Calculated properties

At the DFT (PBEsol) level, TiRhPdAg in Pmmm (on the lattice of ZrRhPdAg) shows a density of electronic states g(E) within roughly 0.2 eV on either side of the Fermi level of 0.394 states/eV per atom and an average Fermi velocity of 2.592 10⁵ m/s.
According to HSE06 hybrid DFT, Ba2O6RuTl in Fm-3m (on the lattice of Ba2RuAlO6) has a theoretical E_gap of 2.46 eV.
According to PBE0+SOC, AsGaInSb in P3m1 (+1.5% biaxial strain in the (11-20) plane) has an energy relative to the unstrained structure of 5.050 meV atom⁻¹ and a half-trace of the in-plane stress tensor (compression negative) of 1.774 GPa.
At the r2SCAN meta-GGA level, Al2B2GaN5 in Imm2 (at 4 GPa) shows a maximum first-shell N–neighbour separation r_max of 1.917 Å and a relative volume variation of -1.510 %.
According to DFT (PBEsol), CuLa2LiO2Se2 in P-4m2 has a lowest q = 0 optical phonon frequency ν_opt (minus sign if imaginary) of 69.30 cm⁻¹, an orientationally averaged electronic relative permittivity ε_r,∞ of 7.084, a directionally averaged long-wavelength refractive index of 2.662 and a signed birefringence (n_ε − n_ω) of -0.146.
At the HSE06 hybrid DFT level, AgGeIn2Sr in I4mm (remark: without LO-TO splitting) shows a highest optical phonon frequency at Γ of 201 cm⁻¹.
According to DFT-LDA, InN3Sc2 in P-3m1 has a theoretical direct gap E_g,dir of 1.994 eV.
According to r2SCAN meta-GGA, Ba2LaO6Ru in R-3 (+2% uniaxial strain along [11-20], other dimensions held) (remark: not the ground state) has a magnetic moment of 0.30 μ_B/atom.
According to MACE-MPA-0 (machine-learned potential), AuNiZn4 in P4/mmm (on the lattice of Pt4NiAu) has a lowest q = 0 optical phonon frequency ν_opt (minus sign if imaginary) of 15.88 cm⁻¹.
According to PBEsol+SOC, CaCoGe2Mn in I-4m2 has a magnetic moment of 0.47 μ_B/atom.
According to r2SCAN meta-GGA, AlNaSe2 in I-42d has an orientationally averaged effective hole mass (harmonic average) of 0.639 m_e.
At the evGW@r2SCAN level, NaPSr in R-3m shows a theoretical direct gap E_g,dir of 1.847 eV.